the Bethe-Salpeter equation (on r²SCAN's bands) predicts that columbite Nb2CaO6 has an Eb^BSE (lowest singlet exciton) of 1.199 eV, an energy of the first non-dark singlet exciton relative to the lowest singlet of 0.000 meV and an exciton singlet–triplet splitting of 175.8 meV.
the Bethe-Salpeter equation (on r²SCAN's bands) predicts that Zn3Ta2O8 (zinc tantalum oxide) [C2/c] (gap: HSE06) has an Eb^BSE (lowest singlet exciton) of 0.784 eV, an energy of the first bright exciton relative to the lowest singlet exciton of 0.000 meV, an energy of the first non-dark singlet exciton relative to the lowest singlet of 0.000 meV, a total oscillator strength f_tot of the first bright exciton of 0.27 per nm³, a first bright exciton's oscillator strength in its most strongly absorbed polarisation of 0.8 per nm³ and an exciton singlet–triplet splitting of 67.6 meV.
the Bethe-Salpeter equation (on r²SCAN's bands) predicts that ZrO2 [Pca21] has an Eb^BSE (lowest singlet exciton) of 0.602 eV, an energy of the first bright exciton relative to the lowest singlet exciton of 44 meV, an energy of the first non-dark singlet exciton relative to the lowest singlet of 15 meV, a total oscillator strength f_tot of the first bright exciton of 0.61 per nm³, a first bright exciton's oscillator strength in its most strongly absorbed polarisation of 1.8 per nm³ and an exciton singlet–triplet splitting of 53.0 meV.
the Bethe-Salpeter equation (on r²SCAN's bands) predicts that BaSnAs2O8 [C2/m] has an Eb^BSE (lowest singlet exciton) of 0.778 eV, an energy of the first bright exciton relative to the lowest singlet exciton of 0.000 meV, an energy of the first non-dark singlet exciton relative to the lowest singlet of 0.000 meV, a total oscillator strength f_tot of the first bright exciton of 0.34 per nm³, a first bright exciton's oscillator strength in its most strongly absorbed polarisation of 1.0 per nm³ and an exciton singlet–triplet splitting of 224.1 meV.
the Bethe-Salpeter equation (on r²SCAN's bands) predicts that ZnBeO2 (zinc beryllium oxide) [Pna2_1] has an Eb^BSE (lowest singlet exciton) of 0.392 eV, an energy of the first bright exciton relative to the lowest singlet exciton of 0.000 meV, an energy of the first non-dark singlet exciton relative to the lowest singlet of 0.000 meV, a total oscillator strength f_tot of the first bright exciton of 0.49 per nm³ and a first bright exciton's oscillator strength in its most strongly absorbed polarisation of 1.5 per nm³.
the Bethe-Salpeter equation (on r²SCAN's bands) predicts that NOF [P2_12_12_1] has an Eb^BSE (lowest singlet exciton) of 4.702 eV, an energy of the first bright exciton relative to the lowest singlet exciton of 2448 meV, an energy of the first non-dark singlet exciton relative to the lowest singlet of 0.000 meV, a total oscillator strength f_tot of the first bright exciton of 0.23 per nm³, a first bright exciton's oscillator strength in its most strongly absorbed polarisation of 0.7 per nm³ and an exciton singlet–triplet splitting of 889.6 meV.
the Bethe-Salpeter equation (on r²SCAN's bands) gives K2BiCl5 (potassium bismuth chloride) [Pnma] an Eb^BSE (lowest singlet exciton) of 0.929 eV, an energy of the first bright exciton relative to the lowest singlet exciton of 142 meV, an energy of the first non-dark singlet exciton relative to the lowest singlet of 142 meV and an exciton singlet–triplet splitting of 458.2 meV.
the Bethe-Salpeter equation (on r²SCAN's bands) gives Ba4Ta2O9 (barium tantalum oxide) [P6_3/m] an Eb^BSE (lowest singlet exciton) of 1.186 eV, an energy of the first bright exciton relative to the lowest singlet exciton of 205 meV, an energy of the first non-dark singlet exciton relative to the lowest singlet of 205 meV, a total oscillator strength f_tot of the first bright exciton of 0.13 per nm³, a first bright exciton's oscillator strength in its most strongly absorbed polarisation of 0.2 per nm³ and an exciton singlet–triplet splitting of 114.5 meV.
the Bethe-Salpeter equation (on r²SCAN's bands) predicts that Cs2PbO2 [P-1] (gap: G0W0) has an Eb^BSE (lowest singlet exciton) of 0.843 eV, an energy of the first bright exciton relative to the lowest singlet exciton of 565 meV, an energy of the first non-dark singlet exciton relative to the lowest singlet of 565 meV, a total oscillator strength f_tot of the first bright exciton of 0.30 per nm³, a first bright exciton's oscillator strength in its most strongly absorbed polarisation of 0.9 per nm³ and an exciton singlet–triplet splitting of 262.3 meV.
the Bethe-Salpeter equation (on r²SCAN's bands) predicts that InPF6 [R-3m] (gap: HSE06) has an Eb^BSE (lowest singlet exciton) of 1.533 eV, an energy of the first bright exciton relative to the lowest singlet exciton of 0.000 meV, an energy of the first non-dark singlet exciton relative to the lowest singlet of 0.000 meV, a total oscillator strength f_tot of the first bright exciton of 6.81 per nm³, a first bright exciton's oscillator strength in its most strongly absorbed polarisation of 20.4 per nm³ and an exciton singlet–triplet splitting of 2479.7 meV.
the Bethe-Salpeter equation (on r²SCAN's bands) predicts that Sn2BF7 [Pnma] (gap: HSE06) has an Eb^BSE (lowest singlet exciton) of 1.067 eV, an energy of the first non-dark singlet exciton relative to the lowest singlet of 0.000 meV and an exciton singlet–triplet splitting of 1416.3 meV.
the Bethe-Salpeter equation (on r²SCAN's bands) gives ZrSiO4 [I41/amd] (gap: HSE06) an Eb^BSE (lowest singlet exciton) of 1.079 eV, an energy of the first non-dark singlet exciton relative to the lowest singlet of 0.000 meV and an exciton singlet–triplet splitting of 114.9 meV.
the Bethe-Salpeter equation (on r²SCAN's bands) gives Sr2CuO2Cl [R-3m] (gap: HSE06) an Eb^BSE (lowest singlet exciton) of 1.377 eV, an energy of the first bright exciton relative to the lowest singlet exciton of 63 meV, an energy of the first non-dark singlet exciton relative to the lowest singlet of 63 meV, a total oscillator strength f_tot of the first bright exciton of 0.11 per nm³, a first bright exciton's oscillator strength in its most strongly absorbed polarisation of 0.2 per nm³ and an exciton singlet–triplet splitting of 319.6 meV.
the Bethe-Salpeter equation (on r²SCAN's bands) predicts that Bi4Ta2O11 (bismuth tantalum oxide) [P-1] has an Eb^BSE (lowest singlet exciton) of 0.421 eV, an energy of the first bright exciton relative to the lowest singlet exciton of 160 meV, an energy of the first non-dark singlet exciton relative to the lowest singlet of 76 meV and an exciton singlet–triplet splitting of 49.0 meV.
the Bethe-Salpeter equation (on r²SCAN's bands) gives Ba2Cu2O3 (barium copper oxide) [C2/m] an Eb^BSE (lowest singlet exciton) of 0.998 eV, an energy of the first bright exciton relative to the lowest singlet exciton of 258 meV, an energy of the first non-dark singlet exciton relative to the lowest singlet of 0.000 meV, a total oscillator strength f_tot of the first bright exciton of 0.42 per nm³, a first bright exciton's oscillator strength in its most strongly absorbed polarisation of 1.3 per nm³ and an exciton singlet–triplet splitting of 227.0 meV.
the Bethe-Salpeter equation (on r²SCAN's bands) predicts that Ba3La2Ti2Nb2O15 [P-3m1] (gap: HSE06) has an Eb^BSE (lowest singlet exciton) of 0.673 eV, an energy of the first bright exciton relative to the lowest singlet exciton of 58 meV, an energy of the first non-dark singlet exciton relative to the lowest singlet of 58 meV, a total oscillator strength f_tot of the first bright exciton of 0.12 per nm³, a first bright exciton's oscillator strength in its most strongly absorbed polarisation of 0.2 per nm³ and an exciton singlet–triplet splitting of 55.0 meV.
the Bethe-Salpeter equation (on r²SCAN's bands) predicts that rock-salt SrO (gap: HSE06) has an Eb^BSE (lowest singlet exciton) of 0.521 eV, an energy of the first bright exciton relative to the lowest singlet exciton of 7 meV, an energy of the first non-dark singlet exciton relative to the lowest singlet of 7 meV, a total oscillator strength f_tot of the first bright exciton of 4.57 per nm³, a first bright exciton's oscillator strength in its most strongly absorbed polarisation of 4.6 per nm³ and an exciton singlet–triplet splitting of 45.9 meV.
the Bethe-Salpeter equation (on r²SCAN's bands) predicts that SnXe7I8F56 [C2/m] (gap: HSE06) has an Eb^BSE (lowest singlet exciton) of 2.097 eV, a total oscillator strength f_tot of the first bright exciton of 0.17 per nm³, a first bright exciton's oscillator strength in its most strongly absorbed polarisation of 0.5 per nm³ and an exciton singlet–triplet splitting of 778.8 meV.
the Bethe-Salpeter equation (on r²SCAN's bands) predicts that CsGaS3 (cesium gallium sulfide) [P2_1/c] (gap: HSE06) has an Eb^BSE (lowest singlet exciton) of 1.447 eV, an energy of the first bright exciton relative to the lowest singlet exciton of 593 meV, an energy of the first non-dark singlet exciton relative to the lowest singlet of 0.000 meV, a total oscillator strength f_tot of the first bright exciton of 0.11 per nm³, a first bright exciton's oscillator strength in its most strongly absorbed polarisation of 0.3 per nm³ and an exciton singlet–triplet splitting of 639.1 meV.
the Bethe-Salpeter equation (on r²SCAN's bands) predicts that PdSe2O5 [C2/c] has an Eb^BSE (lowest singlet exciton) of 1.223 eV, an energy of the first non-dark singlet exciton relative to the lowest singlet of 1214 meV and an exciton singlet–triplet splitting of 701.3 meV.
the Bethe-Salpeter equation (on r²SCAN's bands) predicts that La16Ga15SbO48 [R-3] has an Eb^BSE (lowest singlet exciton) of 0.373 eV.
the Bethe-Salpeter equation (on r²SCAN's bands) predicts that powellite (MoCaO4) (gap: G0W0) has an Eb^BSE (lowest singlet exciton) of 1.478 eV, an energy of the first bright exciton relative to the lowest singlet exciton of 351 meV, an energy of the first non-dark singlet exciton relative to the lowest singlet of 167 meV, a total oscillator strength f_tot of the first bright exciton of 0.25 per nm³, a first bright exciton's oscillator strength in its most strongly absorbed polarisation of 0.7 per nm³ and an exciton singlet–triplet splitting of 262.5 meV.
the Bethe-Salpeter equation (on r²SCAN's bands) predicts that Ba2BiNbO6 (barium bismuth niobium oxide) [R-3] (gap: HSE06) has an Eb^BSE (lowest singlet exciton) of 0.166 eV, an energy of the first bright exciton relative to the lowest singlet exciton of 0.000 meV, an energy of the first non-dark singlet exciton relative to the lowest singlet of 0.000 meV, a total oscillator strength f_tot of the first bright exciton of 0.31 per nm³ and a first bright exciton's oscillator strength in its most strongly absorbed polarisation of 0.9 per nm³.
the Bethe-Salpeter equation (on r²SCAN's bands) predicts that CdCN2 [R-3m] (gap: HSE06) has an Eb^BSE (lowest singlet exciton) of 0.364 eV, an energy of the first non-dark singlet exciton relative to the lowest singlet of 364 meV and an exciton singlet–triplet splitting of 50.8 meV.
the Bethe-Salpeter equation (on r²SCAN's bands) gives Ga4Al2O9 (gallium aluminum oxide) [C2/m] an Eb^BSE (lowest singlet exciton) of 0.340 eV, an energy of the first bright exciton relative to the lowest singlet exciton of 0.000 meV, an energy of the first non-dark singlet exciton relative to the lowest singlet of 0.000 meV, a total oscillator strength f_tot of the first bright exciton of 0.57 per nm³ and a first bright exciton's oscillator strength in its most strongly absorbed polarisation of 1.7 per nm³.
the Bethe-Salpeter equation (on r²SCAN's bands) predicts that Sr3Ga2O6 (strontium gallium oxide) [P2_1] (gap: HSE06) has an Eb^BSE (lowest singlet exciton) of 0.538 eV, an energy of the first bright exciton relative to the lowest singlet exciton of 48 meV, an energy of the first non-dark singlet exciton relative to the lowest singlet of 0.000 meV, a total oscillator strength f_tot of the first bright exciton of 0.46 per nm³ and a first bright exciton's oscillator strength in its most strongly absorbed polarisation of 1.4 per nm³.
the Bethe-Salpeter equation (on r²SCAN's bands) predicts that TiSiO4 [F-43m] has an Eb^BSE (lowest singlet exciton) of 2.509 eV, an energy of the first bright exciton relative to the lowest singlet exciton of 187 meV, an energy of the first non-dark singlet exciton relative to the lowest singlet of 187 meV, a total oscillator strength f_tot of the first bright exciton of 3.12 per nm³, a first bright exciton's oscillator strength in its most strongly absorbed polarisation of 3.1 per nm³ and an exciton singlet–triplet splitting of 256.5 meV.
the Bethe-Salpeter equation (on r²SCAN's bands) gives alpha-V2Zn3O8 (gap: HSE06) an Eb^BSE (lowest singlet exciton) of 0.955 eV, an energy of the first bright exciton relative to the lowest singlet exciton of 197 meV, an energy of the first non-dark singlet exciton relative to the lowest singlet of 0.000 meV, a total oscillator strength f_tot of the first bright exciton of 0.58 per nm³, a first bright exciton's oscillator strength in its most strongly absorbed polarisation of 1.7 per nm³ and an exciton singlet–triplet splitting of 255.8 meV.
the Bethe-Salpeter equation (on r²SCAN's bands) predicts that Mg32Nb15VO72 (magnesium niobium vanadium oxide) [P3] (gap: HSE06) has an Eb^BSE (lowest singlet exciton) of 1.747 eV and an exciton singlet–triplet splitting of 342.4 meV.
the Bethe-Salpeter equation (on r²SCAN's bands) predicts that alpha-quartz GeO2 (gap: HSE06) has an Eb^BSE (lowest singlet exciton) of 0.706 eV, an energy of the first bright exciton relative to the lowest singlet exciton of 0.000 meV, an energy of the first non-dark singlet exciton relative to the lowest singlet of 0.000 meV, a total oscillator strength f_tot of the first bright exciton of 0.23 per nm³, a first bright exciton's oscillator strength in its most strongly absorbed polarisation of 0.4 per nm³ and an exciton singlet–triplet splitting of 269.1 meV.
the Bethe-Salpeter equation (on r²SCAN's bands) predicts that BaTe2O6 [Cmcm] has an Eb^BSE (lowest singlet exciton) of 0.583 eV, an energy of the first bright exciton relative to the lowest singlet exciton of 0.000 meV, an energy of the first non-dark singlet exciton relative to the lowest singlet of 0.000 meV, a total oscillator strength f_tot of the first bright exciton of 0.69 per nm³, a first bright exciton's oscillator strength in its most strongly absorbed polarisation of 2.1 per nm³ and an exciton singlet–triplet splitting of 103.1 meV.
the Bethe-Salpeter equation (on r²SCAN's bands) predicts that Hf3GeO8 [I-42m] (gap: G0W0) has an Eb^BSE (lowest singlet exciton) of 0.756 eV, an energy of the first bright exciton relative to the lowest singlet exciton of 163 meV, an energy of the first non-dark singlet exciton relative to the lowest singlet of 0.000 meV, a total oscillator strength f_tot of the first bright exciton of 1.67 per nm³, a first bright exciton's oscillator strength in its most strongly absorbed polarisation of 5.0 per nm³ and an exciton singlet–triplet splitting of 53.5 meV.